1. Σ3 (111)[1-10] symmetric tilt grain boundary (coherent twin) in fcc Rh: r2SCAN smallest distance between two Rh atoms 2.68 Å